Simulation summary

According to rVV10, a neutral H interstitial in LiOsCl6 (space group C2/m) (32-atom cell) (remark: doubtful) has a net spin moment of the cell of 0.068 μB and a largest spin moment on one atom of 1.565 μB.